First-principles data

SbTiNbO$_6$ (P-1), ε$_{biax}$ = -0.5% in the (001) plane by r2SCAN meta-GGA → mean atomic volume 12 A^3/atom
ordered Si$_{0.125}$Ge$_{0.875}$ (P-43m) by GGA-PBEsol → mean atomic volume 23 A^3/atom
ordered Hf$_{0.25}$Zr$_{0.75}$O$_2$ (I-42m) by PET-MAD-S 1.6 (machine-learned potential) → mean atomic volume 11 A^3/atom
ordered Ga$_{0.5}$Al$_{0.5}$As$_{0.5}$Sb$_{0.5}$ (P3m1), ε$_{biax}$ = +1.6% in the (0001) plane by PBE+D3(BJ) → mean atomic volume 26 A^3/atom